crystal, symmetry, case, method, remark, result
Ca3In4O9, R32, -, PBEsol, doubtful, orientationally averaged effective hole mass (harmonic average) 1.616 m0
ScAgSe2, C2/m, -, mTASK, -, orientationally averaged effective hole mass (harmonic average) 0.380 m0
TlLiZnS2, I-4m2, -, AM05, -, orientationally averaged effective hole mass (harmonic average) 0.496 m0; VRH shear modulus G 18.27 GPa; Hill-averaged Young's modulus 47.54 GPa; second-order elastic constant C11 82.55 GPa; second-order elastic constant C12 24.37 GPa
RbAlSe2O8, P-3m1, external pressure of 8 GPa, r²SCAN, doubtful, orientationally averaged effective hole mass (harmonic average) 2.964 m0